Computed values

| compound | symmetry | system | method | remark | result | experiment |
|---|---|---|---|---|---|---|
| PdNb2S6 | - | neutral S monovacancy (site 2 of 3) in a sheet, 27-atom simulation cell, with respect to the elemental phases | PET-OMAD-S (machine-learned potential) | - | energy of formation 2.06 eV | - |
| ordered NbS0.5Te0.5Se | - | free-standing 2D crystal | HSE03 | doubtful: this k-mesh is coarse for a metal | work function φ 5.45 eV | - |
| VNbCN | P3m1 | - | revPBE | - | mean density of states in a window of roughly ±0.4 eV centred on E_F 0.507 states/eV per atom | - |
| Mn2NiAg | P4/mmm | - | PBE | - | computed band gap E_g 0.00 eV | - |
| double perovskite MgLa2TiO6 | - | (010)-oriented surface, film thickness 5.6 Å | PBE | - | computed band gap E_g 3.31 eV | - |
| ordered Sn0.25Si0.25Ge0.5 | P1 | neutral Sn-on-Ge antisite (site 2 of 4), supercell of 32 atoms | PBEsol | - | computed electronic gap between occupied and empty levels 0.000 eV | - |
| zinc blende gallium antimonide | F-43m | (110)-oriented surface, film thickness 8.8 Å | PBE | - | computed band gap E_g 0.54 eV | bulk GaSb (zincblende, F-43m): band gap 0.75 eV (300 K, direct) |
| ordered Sc0.5Ga0.5N | P3m1 | (11-20)-oriented surface, film thickness 5.0 Å | PBEsol | - | electron affinity χ 2.91 eV | - |
| monteponite (cadmium oxide) | - | (001)-oriented surface, film thickness 16.5 Å | PBE+D3(BJ) | doubtful | work function φ 4.87 eV | - |
| MnP-type cobalt monophosphide | - | (100)-oriented surface, film thickness 7.5 Å | PBEsol | - | surface energy per unit area 2.41 J/m^2 | - |
| ordered AlAs0.5Sb0.5 | R3m | (11-20)-oriented surface, film thickness 8.5 Å | PBE | - | VBM depth below vacuum 5.06 eV | - |
| TiSn3S4Se4 | C2/m | neutral Sn-on-Se antisite, 24-atom cell | PBEsol | - | average outward displacement of the defect's nearest neighbors 0.183 angstrom; maximum atomic displacement in the host lattice 0.479 angstrom | - |
| 3R-tungsten disulfide | - | - | rSCAN | - | computed minimum vertical band gap 2.029 eV | smallest direct gap 2.06 eV (3R, 77 K, A exciton transition energy, exciton binding not added) |
| CdSnS3 | R-3 | (11-20) surface, 13.2 Å film | PBE | - | computed band gap E_g 0.87 eV | - |
| ordered In0.5Ga0.5Bi | R3m | Se incorporated on the Bi sublattice (next to 3 Ga and 1 In), with 12.5% selenium | PBE+D3(BJ) | - | mean density of states in a window of roughly ±0.4 eV centred on E_F 0.195 states/eV per atom | - |
| anhydrite (calcium sulfate) | Cmcm | (001)-oriented surface, film thickness 14.0 Å | LDA | - | electron affinity χ 1.86 eV | - |